DFT results

| formula | symmetry | system | functional | result | experimental value |
|---|---|---|---|---|---|
| SrOHCl | P6<sub>3</sub>mc, No. 186 | - | DFT-HSE06 | calculated smallest direct band-gap energy E<sub>g</sub>,dir 6.59 eV | - |
| NiZnLa<sub>2</sub>O<sub>6</sub> | R-3, No. 148 | - | r²SCAN+U | ΔE<sub>f</sub> -2.55 eV/atom | - |
| Ca(N3)2 | Fddd | - | DFT-r2SCAN | ΔE<sub>f</sub> -0.20 eV/atom | formation enthalpy = 3.5 kcal/mol (298 K) |
| PtAc<sub>2</sub> | R-3m, No. 166 | - | DFT-r2SCAN | volume per atom 39.4 A^3/atom | - |
| VBO<sub>4</sub> | I-4, No. 82 | - | DFT-HSE06 | calculated bandgap 4.55 eV | - |
| B<sub>2</sub>AsP | R3m, No. 160 | - | r²SCAN+rVV10 | density 4.20 g/cm^3; energy relative to competing phases 25 meV per atom; E<sub>coh</sub> 5.09 eV/atom | - |
| Al<sub>2</sub>ZnS<sub>4</sub> | Pmm2, No. 25 | P dopant on a S site | the study of a defect (r²SCAN, against HSE06's band edges, with one trapped carrier's self-interaction removed) | defect formation energy at mid-gap under the most favorable growth conditions 0.06 eV | - |
| Zr<sub>3</sub>NaP<sub>4</sub> | R-3m, No. 166 | - | DFT-r2SCAN | ΔE<sub>f</sub> -1.25 eV/atom | - |